We ran transition-state theory on rev-vdW-DF2//r2SCAN+rVV10 on tetrakis(dimethylamido)hafnium adsorbed on a full inhibitor layer of butylsilane (bound by SiH3(nBu) → SiC4H10* + H2; 6.3 per nm²) on clean Ru(0001) (surface cell area 1.57 nm², p = 10 Pa) (remark: not checked against measurements; the reference layer relaxed to a lower form; with estimated vibrations) and found that its log10 of the equilibrium fractional coverage by the intact molecule, ignoring reactions (250 °C) is -10.5.
When the reaction Hf(NMe2)4 → HfC8H24N4(H)* (in which the surface's O-H bond parts, with what it took from the surface in brackets; Hf(NMe2)4 = tetrakis(dimethylamido)hafnium) at a full inhibitor layer of benzoic acid (bound by PhCOOH + OH* → C7H5O2* + H2O; 5.0 per nm²), less one molecule per cell, on amorphous HfO2 surface with an OH density of 6.7 nm⁻² (surface cell area 1.19 nm², p = 10 Pa) is calculated with transition-state theory on optB88-vdW//r2SCAN+rVV10 (remark: not checked against measurements; from a constrained structure, not a true saddle; one patch of a glass that a learned potential made; with estimated vibrations), the Arrhenius activation energy of the reaction from the adsorbed state (250 °C) is 1.56 eV, the log10 of the rate constant of the reaction from the adsorbed state in s⁻¹ (250 °C) is -5.1, the log10 of the reverse rate constant in s⁻¹ (250 °C) is 6.0 and the log10 of the forward rate per site in s⁻¹, ignoring the reverse reaction (250 °C) is -11.7.
We ran transition-state theory on r2SCAN+rVV10 on the reaction TiBr4 → TiBr3* + Br* on bare TiN(100) (1.16 nm² cell, gas at 10 Pa) (remark: this method missed its lab check on sticking probabilities; the product can fall back, so it assumes a further step that takes 1 s) and found that its log10 of the net rate per site in s⁻¹, ignoring competing reactions (150 °C) is -8.6, its log10 of the net rate per site in s⁻¹, ignoring competing reactions (250 °C) is -6.8, its log10 of the net rate per site in s⁻¹, ignoring competing reactions (350 °C) is -5.5 and its log10 of the net rate per site in s⁻¹, ignoring competing reactions (450 °C) is -4.5.
We ran r2SCAN+rVV10 on the reaction O-[C3H9Si]* + Mo(MeCp)(CO)2(NO) → O-Mo(CO)2(NO)* + [C3H9Si]MeCp (Mo(MeCp)(CO)2(NO) = dicarbonyl(methylcyclopentadienyl)(nitrosyl)molybdenum) at a full inhibitor layer of (dimethylamino)trimethylsilane (bound by SiMe3(NMe2) + H* → SiC3H9* + C2H7N; 2.8 per nm²) on amorphous SiO2 with 4.1 OH per nm² (1.45 nm² cell) (remark: not checked against measurements; from a constrained structure, not a true saddle; one patch of a glass that a learned potential made; the slab has a lower form) and found that its transition-state energy (relative to the separated reactants) is 3.59 eV and its activation barrier (from the adsorbed state) is 4.16 eV.
When the reaction Hf(NMe2)4 → Hf(NMe2)3* + NMe2* (Hf(NMe2)4 = tetrakis(dimethylamido)hafnium) at a full inhibitor layer of acetone (bound by acetone → C3H5O* + ½ H2; 4.7 per nm²), less one molecule per cell, on clean W(110) (simulation cell cross-section 1.48 nm²) is calculated with optB88-vdW//r2SCAN+rVV10 (remark: not checked against measurements), the reaction energy (from the separated reactants to the adsorbed products) is -0.55 eV.
When the reaction Ru(tmm)(CO)3 → Ru(tmm)(CO)2* + CO (Ru(tmm)(CO)3 = tricarbonyl(trimethylenemethane)ruthenium) at a full inhibitor layer of ethanol (bound by EtOH + OH* → C2H5O* + H2O; 5.7 per nm²), less one molecule per cell, on wurtzite CoO(0001) with 5.7 bridging OH per nm² (a model of cobalt's native oxide) (1.40 nm² cell) is calculated with rev-vdW-DF2//r2SCAN+rVV10 (remark: not checked against measurements; from a constrained structure, not a true saddle; this method nearly closes the oxide's gap), the transition-state energy (relative to the separated reactants) is 2.32 eV, the activation barrier (from the adsorbed state) is 2.62 eV and the shift of the transition-state energy by the inhibitor (inhibited less uninhibited surface, each at its best site) is 1.41 eV.
When bis(2,4-dimethylpentadienyl)ruthenium adsorbed on a full inhibitor layer of aniline (bound by aniline → C6H6N* + ½ H2; 5.4 per nm²) on clean Cu(111) (simulation cell cross-section 1.48 nm²) is calculated with r2SCAN+rVV10, the shortest distance from the molecule's C to an inhibitor's H is 2.77 Å, the height of the precursor's Ru above the undisturbed layer's top heavy atom is 4.6 Å and the net Bader charge of the adsorbed molecule is 0.01 e.
We ran HSE06-D3(BJ)//r2SCAN+rVV10 on the reaction Ru(EtCp)* + H2 → RuH* + EtCpH on Ru(EtCp)(NC4H4)-exposed amorphous Al2O3 (7.2 OH·nm⁻²) carrying O-Ru(EtCp)* from reaction with O-H*, with pyrrole released (simulation cell cross-section 1.11 nm²) (remark: not checked against measurements; one patch of a glass that a learned potential made; the precursor's own reaction is doubtful; the reference surface relaxed to a lower form; the slab has a lower form) and found that its reaction energy (from the separated reactants to the separated products) is 3.83 eV and its reaction energy (from the separated reactants to the separated products, with the surface annealed) is 2.91 eV.
We ran transition-state theory on rev-vdW-DF2//r2SCAN+rVV10 on bis(cyclopentadienyl)ruthenium adsorbed on β-Si3N4(0001) with 6.0 Si-H and 6.0 NH per nm² (1.50 nm² cell, gas at 10 Pa) (remark: not checked against measurements) and found that its log10 of the equilibrium fractional coverage by the intact molecule, ignoring reactions (250 °C) is -8.3.
We ran transition-state theory on rev-vdW-DF2//r2SCAN+rVV10 on the reaction [C6H6N]* + MoF6 → F* + [C6H6N]MoF5* at a full inhibitor layer of aniline (bound by aniline → C6H6N* + ½ H2; 2.6 per nm²) on clean Mo(110) (surface cell area 1.54 nm², p = 10 Pa) (remark: not checked against measurements; each molecule is taken to wait as the bound ion; the adsorbed precursor is ionized, so this holds only at about one per cell; with estimated vibrations) and found that its log10 of the rate constant of the reaction from the adsorbed state in s⁻¹ (400 °C) is 5.7.